{"compound": "LiAlS2", "space_group": "I-42d, No. 122", "method": "hybrid DFT (HSE06)", "calculated band gap [eV]": 4.60}
{"compound": "Hf2VCN2", "space_group": "P3m1", "system": "(11-20) surface, 7.9 Å film", "method": "hybrid DFT (HSE06)", "calculated band gap [eV]": 0.00}
{"compound": "ZnSiO3", "space_group": "R3m, No. 160", "method": "hybrid DFT (HSE06)", "calculated band gap [eV]": 3.99}
{"compound": "ordered Ge0.25Si0.75 (100) surface", "space_group": "Pmmn, No. 59", "system": "film thickness: 11.7 Å, termination: H", "method": "hybrid DFT (HSE06)", "calculated band gap [eV]": 1.56}
{"compound": "ZrTiAs2Te2 (100) surface", "space_group": "Imm2, No. 44", "system": "3.6 Å thick film", "method": "HISS", "calculated band gap [eV]": 0.63}
{"compound": "AuZn5 (010) surface", "space_group": "P2_1/m, No. 11", "system": "12.0 Å thick film", "method": "r2SCAN+SOC", "calculated band gap [eV]": 0.00}
{"compound": "SrGa5", "space_group": "P6/mmm", "system": "(11-20) surface, 4.6 Å film", "method": "hybrid DFT (HSE06)", "calculated band gap [eV]": 0.00}
{"compound": "Sc4Rh2CuZn", "space_group": "R-3m", "system": "(10-10) surface, 3.9 Å film", "method": "hybrid DFT (HSE06)", "calculated band gap [eV]": 0.00}
{"compound": "perovskite LaYO3 (001) surface", "system": "8.8 Å thick film", "method": "DFT-PBEsol", "calculated band gap [eV]": 3.26}
{"compound": "BaCu2Ga5 (010) surface", "space_group": "Immm, No. 71", "system": "10.6 Å thick film", "method": "hybrid DFT (HSE06)", "calculated band gap [eV]": 0.00}
{"compound": "CrRh8 (100) surface", "space_group": "I4/mmm, No. 139", "system": "8.0 Å thick film", "method": "HISS", "calculated band gap [eV]": 0.00}
{"compound": "ScTaO4 (100) surface", "space_group": "Pmn2_1, No. 31", "system": "5.9 Å thick film", "method": "r2SCAN+rVV10", "calculated band gap [eV]": 4.75}